DFT results

compound; symmetry; method; remark; mean distance from the As site to its first shell of neighbours [Å]
AlB5N4As2; Cm; PBEsol; -; 2.002
As₂Te₂S; R3m, no. 160; PBE+D3(BJ); doubtful: the result may have an error that comes from the set-up or the analysis; 2.806
InAlB₂As₄; R3m, no. 160; PBE; doubtful: the result may have an error that comes from the set-up or the analysis; 2.297
ScBAs₂; Cm, no. 8; PBE; -; 2.332